At the rev-vdW-DF2 with spin-orbit coupling level, a stack of α-In2Se3-type Ga2Se3 (fourfold side up), α-In2Se3-type Ga2Se3 (fourfold side up) and α-In2Se3-type Ga2Se3 (fourfold side down) (bottom to top) in AcBbA BaCcB CaAbC stacking (sites lettered from the bottom, anions in capitals) (remark: not checked against measurements; rough, as the gap is nearly or fully closed) shows an average electrostatic potential at the atoms of layer 2 relative to those of layer 1 (layers numbered from the bottom) of 808.8 mV and an average electrostatic potential at the atoms of layer 3 relative to those of layer 2 (layers numbered from the bottom) of -129.9 mV. At the ωB97X-D3(BJ) level, the transition state for Si(CH3)3(OCH3) + Si(NH2)4 → Si(CH3)3(NH2) + Si(NH2)3(OCH3) in the gas phase (singlet path; second reactant: a molecular model of an amino group; surface modeled: silicon nitride) shows a bond-forming Si···O distance of 1.98 Å and a Mayer bond order of the forming Si-O bond of 0.47. According to ωB97M-V//ωB97X-D3(BJ), the gas-phase dissociative ionization e⁻ + TiMeCl3 → TiMeCl2 + Cl⁺ + 2 e⁻ (remark: not checked against measurements) has a thermodynamic threshold (T = 0 K) of 17.01 eV. At the r2SCAN + dilute-defect thermodynamics level, Ru2Si (Pnma) (0.2 at.% excess Ru) (remark: this method missed its lab check on diffusion in compounds) shows an effective diffusion activation energy along [100] at 300 °C, Ru vacancy mechanism, sum of formation and migration energies of 3.59 eV and an effective diffusion activation energy along [100] at 300 °C, Si vacancy mechanism, sum of formation and migration energies of 4.40 eV. According to TASK on r2SCAN geometries, InGaZnO4 (R3m) containing 3.1×10²¹ cm⁻³ of Ce_In defects (25% of In sites) (crystal with Ga and Zn in separate layers, periodic array of neutral dopants, at the undoped r2SCAN lattice, no spin-orbit coupling) (remark: not checked against measurements; dopant states pin the Fermi level, so the carrier count is an estimate) has a shift of the valence band maximum on doping, referenced to the host atomic cores of -0.002 eV, an unfolded weight at the valence band edge Ev of 98 %, a fraction of the valence band edge state on cerium of 0.2 %, a difference in valence band edge energy between spin channels (minority minus majority) of 0.001 eV, a host-core-aligned shift of the conduction band minimum (CBM) with doping of 0.280 eV and a band-unfolding weight of the CBM state of 88 %. At the detailed balance with unit sticking on rev-vdW-DF2 level, AlFI2 adsorbed on the Al-terminated Al3Ti(110) surface (remark: this method missed its lab check on binding energies) shows a log10 k_des (s⁻¹) at 200 °C of -7.2, a log10 k_des (s⁻¹) at 300 °C of -3.0 and a log10 k_des (s⁻¹) at 400 °C of 0.0. According to r2SCAN+rVV10, a freestanding (001)-oriented tetragonal Hf0.5Zr0.5O2 (P42/nmc) thin film with a thickness of 6 cation layers (indexed on a 3.6 × 3.6 × 5.2 Å cell, Hf and Zr in alternate planes, at +3% biaxial strain, bare, held to its symmetry) (remark: not checked against measurements; keeps its phase only while its symmetry is held) has a σ_surf along the 5.21 Å cell vector (tension-positive convention) of -0.37 N/m, a tension-positive surface stress at right angles to the cell's 5.21 Å side of 0.40 N/m and a magnitude of the surface stress fxy (x along the 5.21 Å cell edge) of 5.98 N/m. At the transition-state theory on ωB97M-V//r2SCAN+rVV10 with a CCSD(T) cluster correction level, the reaction Si-H* + BCl3 → Si-BCl2* + HCl (ligand exchange on a hydrogen-ended surface) on Si0.5Ge0.5(100)-(2×1), with one H on each dimer atom (1.22 nm² cell) (remark: not checked against measurements; one random arrangement of the alloy) shows a log10 r (r in s⁻¹ per free site), from the gas phase at 1 Torr and 100 °C of -16.8, a log10 r (r in s⁻¹ per free site), from the gas phase at 1 Torr and 200 °C of -12.8, a log10 r (r in s⁻¹ per free site), from the gas phase at 1 Torr and 300 °C of -10.2, a log10 r (r in s⁻¹ per free site), from the gas phase at 1 Torr and 400 °C of -8.3, a log k (base 10, s⁻¹) referenced to the adsorbed state, T = 100 °C of -10.1 and a log k (base 10, s⁻¹) referenced to the adsorbed state, T = 200 °C of -5.3.